Within GGA-PBEsol, ordered In$_{0.2}$Ga$_{0.8}$P (space group Cm, No. 8) (fixed InGa$_4$As$_5$ cell) is found to have a hole conductivity effective mass (directional harmonic mean) of 0.115 m0.